DFT results

HSE06 hybrid DFT predicts that a silicon dopant on a tin site in monoclinic ordered BeSnP1.5As0.5 [C2] (1/12 substitution) has a lattice parameter a of 12.14 angstrom, a b-axis lattice constant of 5.417 angstrom, a c-axis lattice parameter of 5.416 angstrom, a doped-site bond distance d_avg, averaged over the 4 nearest neighbours of 2.317 angstrom and a relative change in volume per atom of -1.523 %.
HSE12 predicts that a phosphorus dopant on a silicon site in rhombohedral Sc2SiTe [R-3m] (1/7 substitution) has a density of electronic states g(E) within roughly 0.4 eV on either side of the Fermi level of 0.132 states/eV per atom.
r2SCAN+D3(BJ) predicts that a free-standing 2D crystal of trigonal YInSe3 [P3m1] (1L) has a nearest-neighbor distance averaged over all atoms of 2.630 angstrom, a z_max − z_min of the atomic positions of 6.761 angstrom and a lattice parameter a of 4.140 angstrom.
HSEsol predicts that orthorhombic Pb3SnS2Se2 [Pmm2] has a computed maximum bandgap in the neighbourhood of the Fermi energy of 0.332 eV and a computed HOMO-LUMO gap of 0.332 eV.